Calculated properties

1. BaSc2Si2O8 (P-3c1, no. 165): GGA-PBE formation energy from the elements -3.13 eV atom⁻¹
2. Cd3S2Se (P3m1, no. 156): GGA-PBE formation energy from the elements -0.62 eV atom⁻¹